| formula | space group | method | remark | result |
|---|---|---|---|---|
| LuZn₃InO₆ | R3m | r²SCAN | - | hole mass (harmonic mean over directions) 1.165 m_e |
| GaAl₃P₃Sb | P3m1 | TASK | - | hole mass (harmonic mean over directions) 0.293 m_e |
| KLi₂Bi | Pmmn | WC | doubtful: the gap is so narrow that the bands may be inverted | hole mass (harmonic mean over directions) 0.136 m_e |
| KAlTe₂ | I4̄2d | DFT-LDA | - | hole mass (harmonic mean over directions) 0.429 m_e |
| Cd3ZnSTe3 | Amm2 | r²SCAN | - | hole mass (harmonic mean over directions) 0.201 m_e |
| AgIn₂AlF₆ | Fm3̄m | LAK | - | hole mass (harmonic mean over directions) 2.018 m_e |
| CaCdZnO₃ | P2₁/m | r²SCAN | doubtful | hole mass (harmonic mean over directions) 1.364 m_e |
| MgZnHgO3 | P2/m | GAM | doubtful | hole mass (harmonic mean over directions) 1.401 m_e |
| NaPbSeI | R3m | GGA-PBEsol | - | hole mass (harmonic mean over directions) 0.812 m_e; shear modulus (Hill average) 13.85 GPa; Young's modulus (Hill average) 35.61 GPa; elastic constant C11 48.41 GPa; elastic constant C12 17.51 GPa |
| Li₂MgZnAs₂ | P4̄m2 | DFT-LDA | - | hole mass (harmonic mean over directions) 0.192 m_e |
| MgCd₅Se₂Te₄ | P3m1 | AM05 | - | hole mass (harmonic mean over directions) 0.219 m_e |
| Mg₂Si₂P₃As | C2 | MS1 | - | hole mass (harmonic mean over directions) 0.381 m_e |
| CdZn₇Te₈ | P3m1 | r2SCAN+D3(BJ) | - | hole mass (harmonic mean over directions) 0.382 m_e |
| Ag₃TaS₃Te | R3m | GGA-PBEsol | - | hole mass (harmonic mean over directions) 0.622 m_e; shear modulus (Hill average) 13.64 GPa; Young's modulus (Hill average) 35.09 GPa; elastic constant C11 49.14 GPa; elastic constant C12 18.73 GPa |
| Li2AgSbS4 | I-42m | HSE | doubtful | hole mass (harmonic mean over directions) 1.889 m_e |
| SrLa₂SnO₆ | R3 | r2SCAN+D3(BJ) | - | hole mass (harmonic mean over directions) 1.637 m_e |